Simulation summary

PBE run on Sc₂InAl₂N₅ [C2/m, #12] finished: minimum distance between any two atoms = 2.069 Å
MACE-MPA-0 (machine-learned potential) run on Ga₂ScAlO₆ [R3, #146] finished: transverse acoustic velocity v_T in polycrystalline form = 4.140 km/s, elastic-constant Debye temperature T_D = 637.1 K
PET-OMat-S+D3(BJ) (machine-learned potential) run on indium monotelluride [P6₃/mmc, #194], sheet, 2-layer slab finished: cleavage energy = 0.3 J/m²
PW91 run on Al₂PAs [P3m1, #156], neutral phosphorus on the aluminum site (next to 3 As and 1 P), biaxial ε_∥ = +1.2% on (0001), 36 atoms/cell finished: calculated ε(lowest unoccupied) − ε(highest occupied) = 0.579 eV
HSE06@PBE run on SnGeSiN₄ [Pm, #6] finished: calculated largest energy gap near the Fermi level = 2.832 eV, calculated ε(lowest unoccupied) − ε(highest occupied) = 2.832 eV
PBEsol run on (001) CrNb₂CN₂ surface [Immm, #71], 18.4 Å thin film finished: DOS within ~0.2 eV of E_F = 0.481 states/eV per atom, DOS spin polarization near E_F = 8.00 %, maximum atom-resolved spin moment = 1.862 μB
LDA run on GeSb₂Se₄ [R3m, #160], aluminum on the germanium site, substituted fraction x = 1/4 (remark: doubtful) finished: substitution energy = -0.7 eV
PBE run on wurtzite GaN [P63mc], C substituting for N, 1 in 18 finished: calculated largest energy gap near the Fermi level = 1.593 eV, calculated ε(lowest unoccupied) − ε(highest occupied) = 0.000 eV [measured: undoped GaN (hexagonal, P63mc): band gap 3.4 eV]